| compound | symmetry | system | theory | remark | result |
|---|---|---|---|---|---|
| aluminum oxide (Al2O3) | R3m | neutral O vacancy (site 2 of 3), supercell size: 35 atoms, chemical potential limit: Al-rich | DFT (PBEsol) | doubtful: it includes the strain energy of another functional's geometry | formation enthalpy 1.64 eV |
| Ga3P2As(100) | I-4m2 | 7.8 Å thick film | MS2 | - | theoretical Eg 1.24 eV |